Calculated properties

amorphous In-Ga-Zn oxide (In:Ga:Zn = 5:1:6), O atom (bonded to 3 In and 1 Zn at 2.03 to 2.35 Å), defect-free, quenched sample 7 | HSE06 on r2SCAN geometries (remark: such values missed their lab check; a learned potential made the glass) | quadrupole coupling C_Q of ¹⁷O -3.52 MHz
tetragonal SrTiO3 (space group I4/mcm), Cu dopant on a Ti site, net spin moment: 2 μB for charge -1, 1 μB for charge -2 | DD-r2SCAN (remark: depends on the cell's size; may include a distortion of the host itself; such values missed their lab check) | vertical emission energy if radiative (electron capture at charge -1) 1.12 eV | vertical photoionization energy (electron release from charge -2) 3.09 eV | vertical emission energy if radiative (hole capture at charge -2) 0.66 eV | vertical photoionization energy (hole release from charge -1) 2.63 eV
amorphous oxide of In and Zn in the atomic ratio 5:1, O atom (bonded to 2 In and 1 Zn; 3.27 Å from the defect) at two interstitial H from a split H2 (charge 0; as one H on metal and a hydroxyl; the metals nearest to either H are In at 1.8 Å, Zn at 2.3 Å, Zn at 2.4 Å, In at 2.8 Å and In at 2.8 Å) | HSE06 on r2SCAN geometries (remark: such values missed their lab check; a learned potential made the glass) | quadrupole coupling C_Q of ¹⁷O 3.97 MHz
zinc-blende GaAs (space group F-43m), Se on As's site next to interstitial H, charge +1, spin 1/2, about C3v symmetry, nucleus: As with 4 Ga at 2.44 to 2.45 Å, 8.56 Å from the atom with the most spin, mean of 3 alike | HSE06 (remark: this charge is never the stable one; the isotropic part lacks core polarization; in a test radical the isotropic part was over 25% off the all-electron value) | isotropic ⁷⁵As hyperfine coupling a 19.3 MHz | axial ⁷⁵As hyperfine coupling b (A∥ = a + 2b) 3.93 MHz
2×1-reconstructed diamond(001) surface, otherwise fully H-terminated, reaction SiH3* → SiH2* + H* (decomposition of an adsorbed fragment; the group's H moves to a surface C atom that is bonded to its site) at the two atoms of one dimer (C-SiH3 and bare C), lateral cell area of 1.01 nm² | rev-vdW-DF2//r2SCAN+rVV10 (remark: not checked against measurements) | reaction energy -0.62 eV
amorphous oxide of In and Ga in the atomic ratio 1:1, O atom (bonded to 2 In and 2 Ga at 1.88 to 2.43 Å), no defects, quench #6 | HSE06 on r2SCAN geometries (remark: such values missed their lab check; a learned potential made the glass) | quadrupole coupling C_Q of ¹⁷O -3.96 MHz
beta-Ga2O3 (space group C2/m), Si at an interstitial site, direction-averaged, q = +4, n_def = 1e20 cm⁻³, carrier-phonon scattering not included | r2SCAN + T-matrix and Boltzmann transport (remark: this method missed its lab check on dopants that give free carriers; the defect's scattering is probably a little low; rough, as a distortion around the defect is nearly unstable) | lattice thermal conductivity at 300 K (with only the defect's force-constant change, as if it had no mass) 9.38 W/(m K)
(101) face of alpha-cristobalite SiO2 with 2.4 O-bound trimethylsilyl groups and 2.4 OH groups per square nanometre, surface C atom (bonded to 3 H, and to Si of the adsorbate; 2.0 Å below the adsorbate-free surface's top heavy atom) beside reacted SiF2 (turned into CH3F2Si (with CH3 from the slab, on Si)), θ = 0.61 nm⁻² | HSE06 ΔSCF on r2SCAN+rVV10 geometries (remark: its lab check passed, but had no case like this; one of several forms of this termination; other products may be lower) | core-level C 1s binding energy (from the vacuum level of the adsorbate-free surface, calibrated to one measured line) 289.02 eV
aqueous cleavage of the Si-O bond of SiF-O at a corner of the cube Si8O12, whose other corners bear H (a cluster model of SiO2) by water, in neat water with 3 additional explicit waters, associative route | LC-ωPBE-D3(BJ)/SMD//B3LYP-D4 (remark: this method missed its lab check) | Gibbs energy of the intermediate relative to the separated reactants (adduct, 25 °C) 48.7 kJ/mol | Gibbs energy of the second transition state relative to the separated reactants (Si-O breaks and 2 H transfers, 25 °C) 63.2 kJ/mol | Gibbs energy of the product complex relative to the separated reactants (25 °C) 15.3 kJ/mol
reaction Ir(MeCp)(cod)* → Ir(MeCp)* + cod* on Ir(111) precovered with 0.6 (MeCp) per nm², 1.61 nm² cell, cod: 1,5-cyclooctadiene | RPBE//rev-vdW-DF2 (remark: DFT didn't follow the whole path; it binds differently on the clean surface; the clean surface's value is doubtful) | energy of the transition state less that on the clean surface, both relative to the gas 0.42 eV
amorphous multicomponent oxide with In, Ga and Zn cations in a mole ratio of 3:2:1, In atom (bonded to 5 O; 3.94 Å from the defect) at an O vacancy (charge +2; the missing O was bonded to 1 In, 2 Ga and 1 Zn; nearest metals In at 2.3 Å, Ga at 2.3 Å, Ga at 2.4 Å, Zn at 2.9 Å and Ga at 3.0 Å) | r2SCAN (remark: such values missed their lab check, which had only other elements; a learned potential made the glass) | quadrupole coupling C_Q of ¹¹⁵In -324 MHz | field-gradient asymmetry η 0.76
amorphous In-Ga oxide (In:Ga = 1:2), Ga atom (bonded to 4 O; 2.48 Å from the defect) at interstitial H (charge +1; as a hydroxyl; nearest metals Ga at 2.4 Å, Ga at 2.5 Å, In at 2.6 Å, Ga at 2.9 Å and In at 3.3 Å) | r2SCAN (remark: not checked against measurements; a learned potential made the glass; includes a lasting rearrangement of the glass; without the cell's charged background, about 0.2 eV higher per unit of positive charge; with the core hole its sign may differ) | initial-state Ga 1s binding-energy shift (relative to its element's mean in the defect-free film) 0.22 eV | initial-state Ga 1s binding-energy shift (relative to the same atom without the defect) 0.15 eV
decomposition of surface-bound BH3 to surface-bound BH2 and H on Mo(321) with 3.0 coadsorbed (CH3)3CN per nm², lateral cell area: 1.67 nm² | rev-vdW-DF2 (remark: this method missed its lab check on clean surfaces' barriers; the layer has a lower arrangement that the search missed; counts from the reactant's rearranged layer; the search may have missed a lower arrangement of the layer; any barrier to entering the layer is left out) | energy of the transition state relative to the gas-phase reactant -3.11 eV
tetragonal rutile SnO2, Ga dopant on a Sn site, net spin moment: 1 μB for charge 0, 0 μB for charge -1 | r2SCAN (remark: such energies were too low in their lab check) | vertical emission energy if radiative (electron capture at charge 0) 1.31 eV | vertical photoionization energy (hole release from charge 0) 0.47 eV
α-Al2O3 (space group R-3c), Hf dopant on an Al site paired with a Zr dopant on an Al site, charge +1, spin 1/2, about C3 symmetry, nucleus: Zr with 6 O at 2.02 to 2.18 Å, part of the defect and with the most spin | r2SCAN on HSE06 geometries (remark: not checked against measurements) | quadrupole coupling eQVzz/h of ⁹¹Zr -16.6 MHz
amorphous oxide of In and Zn in the atomic ratio 1:3, O atom (bonded to 1 In and 3 Zn; 2.64 Å from the defect) at an O vacancy holding two H (charge +2; as one H on metal and a hydroxyl; the missing O was bonded to 1 In and 3 Zn; nearest metals In at 1.9 Å, Zn at 2.2 Å, Zn at 2.2 Å, Zn at 2.3 Å and In at 3.3 Å) | r2SCAN (remark: such values missed their lab check; a learned potential made the glass) | quadrupole coupling C_Q of ¹⁷O -1.75 MHz | field-gradient asymmetry η 0.77